LaInSnGe (lanthanum indium tin germanide) (Pmmm, no. 47)
functional: r2SCAN meta-GGA
mean Bader charge on lanthanum atoms: 1.33 e
mean Bader charge on indium atoms: -0.13 e
mean Bader charge on tin atoms: -0.46 e
mean Bader charge on germanium atoms: -0.74 e

BaScNi$_4$P$_4$ (barium scandium nickel phosphide) (P4/mmm, no. 123)
functional: r2SCAN meta-GGA
λ$_{dip}$ (reflectance): 610 nm
reflectance at the dip minimum: 33 %

Pd$_2$PtSn intermetallic (F$\bar{4}$3m, no. 216)
functional: r2SCAN meta-GGA
⟨V$_{Bader}$⟩(Pd): 15.6 Å3
⟨V$_{Bader}$⟩(Pt): 18.7 Å3
⟨V$_{Bader}$⟩(Sn): 15.0 Å3

Ti4AuGaN2 (P-6m2)
functional: r2SCAN meta-GGA
density of states at the Fermi level with spin-orbit coupling: 0.52 per eV per atom

Rb$_3$TbEr$_2$S$_6$ (rubidium terbium erbium sulfide) (C2/m, no. 12)
functional: r²SCAN+rVV10 shifted to the HSE06 gap
remark: 4f levels left out
E$_{onset}$ (direct absorption, α = 1/μm): 3.91 eV
theoretical onset–gap separation (E$_{onset}$ − E$_{gap}$): 0.70 eV
E$_{onset}$ (direct absorption, α = 10/μm): 3.97 eV
α$_{direct}$ at λ = 589 nm: 0.00 per μm
ideal PCE at 0.5 μm absorber thickness (direct transitions only): 0.1 %

Sr$_2$Ir intermetallic (Fm$\bar{3}$m, no. 225)
functional: r2SCAN meta-GGA
λ$_{dip}$ (reflectance): 520 nm
reflectance at the dip minimum: 27 %

yttrium oxide hydroxide nitrate (P2$_1$, no. 4)
functional: r2SCAN meta-GGA
mean Bader charge on nitrogen atoms: 0.90 e
mean Bader charge on hydrogen atoms: 0.59 e
mean Bader charge on yttrium atoms: 2.29 e
mean Bader charge on oxygen atoms: -1.18 e

TbDy$_2$YN$_4$ (terbium dysprosium yttrium nitride) (P2/m, no. 10)
functional: r²SCAN shifted to the HSE06 gap
refractive index n (λ → ∞): 3.08
optical dielectric constant: 9.48
real refractive index (589 nm): 2.91
Δn (long-wavelength limit): 0.003
589 nm birefringence: 0.000
E$_{onset}$ (direct absorption, α = 1/μm): 1.19 eV